{"formula": "Zr3Sc3Ru2Pd4 intermetallic", "sg": "I4/mmm", "case": "+0.8% biaxial strain parallel to (110)", "xc": "r2SCAN", "a-axis length [Å]": 4.609, "unit cell dimension c [Å]": 20.26, "volumetric mass density [g/cm3]": 8.000, "mean nearest-neighbour distance [Å]": 2.837, "minimum first-shell distance around Sc [Å]": 2.823, "maximum distance from Sc to its first-shell neighbors [Å]": 3.434}
{"formula": "Ge1 S4 Sr2", "sg": "P21/m", "expt.": "density 3.56 g/cm³ (monoclinic, calculated from X-ray cell)", "xc": "r2SCAN", "a-axis length [Å]": 6.737, "lattice parameter b [Å]": 6.725, "unit cell dimension c [Å]": 8.246, "volumetric mass density [g/cm3]": 3.517, "mean nearest-neighbour distance [Å]": 2.433, "angle between the a and c axes of the conventional cell [deg]": 108.1}